Calculated properties

crystal & theory & remark & energy of the segregated solute minus that at its most stable site in bulk Rh [eV] \\
\hline
diffusion of Y along the fcc Rh Σ5 (210)[001] symmetric tilt GB & r²SCAN & this method missed its lab check & -2.02 \\